Calculated properties

[DFT-r2SCAN] Hf2TiMoC4 (010) surface (space group C2/m), 7.9 Å thin film (remark: doubtful: it includes the strain energy of another functional's geometry): E_surf = 3.29 J m⁻²
[DFT-PBEsol] Mg2PtAg (110) surface (space group P4/mmm), 6.6 Å thin film: E_surf = 1.17 J m⁻²
[DFT (LDA)] Ag2In5 (100) surface (space group C2/m), 10.0 Å thin film (remark: doubtful: it includes the strain energy of another functional's geometry): E_surf = 0.53 J m⁻²
[PET-OMAD-S (machine-learned potential)] Pt2GeSi (space group Pmma), (100) surface, 7.5 Å film: E_surf = 0.72 J m⁻²
[PET-OMat-S (machine-learned potential)] KO4I (001) surface (space group I41/a), 9.7 Å thin film: E_surf = 0.14 J m⁻²
[LAK] In4AlP5 (11-20) surface (space group R3m), 8.2 Å thin film (remark: doubtful: it includes the strain energy of another functional's geometry): E_surf = 0.75 J m⁻²
[DFT-PBEsol] hexagonal CaLi2 (10-10) surface, 10.6 Å thin film: E_surf = 0.55 J m⁻²
[MACE-MPA-0 (machine-learned potential)] ZrTiN2 (110) surface (space group P4/mmm), 6.7 Å thin film: E_surf = 1.35 J m⁻²